First-principles data

According to PBEsol on r²SCAN geometries, Co migration by the vacancy mechanism in Ti (P63/mmc) (on Ti's site, paired with a vacancy of Ti) has a magnetic moment of Co (at the transition state) of 0.34 μB. At the RPBE on r²SCAN geometries level, Co_i in Al1 C1 Ti2 (P63/mmc, hexagonal) shows a magnetic moment of Co of 0.44 μB. According to RPBE on r²SCAN geometries, cobalt diffusion via vacancies in Al1 Ni1 (Pm-3m, cubic) (substitutional on the Ni site, paired with V_Ni) has a magnetic moment of Co (at the transition state) of 0.84 μB. At the DFT (r2SCAN) level, Co migration by the vacancy mechanism in Ta2AlC (P63/mmc) (on Al's site, paired with a vacancy of Al) shows a magnetic moment of Co (in the lowest state) of 1.85 μB, a relaxation volume (in the lowest state) of -1.5 Å³, a shortest Co-Ta distance (in the lowest state) of 2.82 Å and a shortest Co-Al distance (in the lowest state) of 2.94 Å. According to optB86b-vdW on r²SCAN geometries, Co on Ru's site in RuTi (Pm-3m) has a magnetic moment of Co of 0.61 μB. At the RPBE on r²SCAN geometries level, Co migration by the vacancy mechanism in Mo2C (Pbcn) (on Mo's site, paired with a vacancy of Mo, axes a < c < b) shows a magnetic moment of Co (in the lowest state) of 0.0 μB. At the DFT (PBEsol) level, the solute Co on the (110) surface of Mo (Im-3m) (unreconstructed, with the step along [1-11], on the vicinal (5 4 -1) surface with terraces 11.5 Å wide, one Co per 8.1 Å of step, with Co in place of a top-layer Mo atom in the terrace's middle) shows a magnetic moment of Co of 0.9 μB. At the RPBE on r²SCAN geometries level, cobalt diffusion via vacancies in Nb (Im-3m, cubic) (substitutional on the Nb site, paired with V_Nb) shows a magnetic moment of Co (in the lowest state) of 0.12 μB.